Calculations on a defect pair of hydrogen at an interstitial site and molybdenum incorporated on the tungsten sublattice (H$_\text{i}$–Mo$_\text{W}$) in 2H-tungsten diselenide (2H polytype, at the measured lattice, charge +1, atom: Mo with 6 Se at 2.52 to 2.53 Å, part of the defect) with PBEsol ΔSCF on r²SCAN geometries (remark: such values missed their lab check, which had only other elements) yield a Mo 3d BE shift referenced to the molybdenum-on-tungsten defect with charge 0 of 0.33 eV.
With HSE06 ΔSCF on r²SCAN geometries, we obtain for O on S's site next to W on Mo's site in 2H-MoS2 (P63/mmc) (2H polytype, at the measured lattice, charge 0, atom: Mo with 1 O at 2.08 Å and 5 S at 2.39 to 2.41 Å, 2.1 Å from the defect) (remark: such values missed their lab check, which had only other elements) a Mo 3d core-level shift relative to the perfect crystal of 0.23 eV.
Calculations on a defect pair of zinc incorporated on the indium sublattice and molybdenum incorporated on the indium sublattice (Zn$_\text{In}$–Mo$_\text{In}$) in cubic indium oxide (charge +2, on the In site with 6 O at 2.13 to 2.23 Å, atom: Mo with 6 O at 1.81 to 2.18 Å, part of the defect) with r²SCAN ΔSCF (remark: such values missed their lab check, which had only other elements; less sure, as charge may have moved towards the hole) yield a Mo 3d BE shift referenced to the molybdenum-on-indium defect with charge +3 of -0.48 eV and a Mo 3d XPS shift due to final-state effects (referenced to molybdenum substituting for indium in the +3 charge state) of 0.01 eV.
With LAK ΔSCF on r²SCAN geometries, we obtain for a Mo atom (bonded to 1 H at 1.78 Å and 10 Mo at 2.69 to 3.15 Å; bonded to the added H; in the electrode's outer plane) at H on O's site (1.8 Å into the monoclinic HfO2(010) from the electrode's outer plane) in a stack of monoclinic HfO$_2$(010) between molybdenum(110) electrodes (remark: atoms' shifts narrowly missed their lab check; one small model of the interface; atoms move off their sites) a Mo 3d chemical shift relative to the same atom in the absence of the defect of 0.15 eV.
With r²SCAN ΔSCF on HSE06+D3(BJ) geometries, we obtain for a Mo atom (bonded to 5 S at 2.35 to 2.39 Å; 2.3 Å from the defect's centre; 3.0 Å into the monolayer MoS2 from the other interface) at an S vacancy (charge 0; 1.5 Å into the monolayer MoS2 from the interface) in a stack of a-SiO$_2$ on monolayer MoS$_2$ (remark: atoms' shifts narrowly missed their lab check; one small model of the interface; includes a wider rearrangement of the stack; atoms move off their sites) a chemical shift of the Mo 3d line relative to its mean in defect-free monolayer MoS$_2$ of -0.14 eV.
Calculations on a Mo atom (bonded to 5 S at 2.36 to 2.40 Å and 1 Cl at 2.81 Å; bonded to the added Cl; 3.0 Å into the monolayer MoS2 from the other interface) at Cl on S's site with added H (charge 0; spin moment 2 μB; 0.5 Å into the monolayer MoS2 from the interface) in a stack of a-HfO$_2$ on monolayer MoS$_2$ with HSE06 ΔSCF on HSE06+D3(BJ) geometries (remark: atoms' shifts narrowly missed their lab check; one small model of the interface; the mean of any spin-split line) yield a Mo 3d chemical shift relative to the same atom in the absence of the defect of -0.76 eV.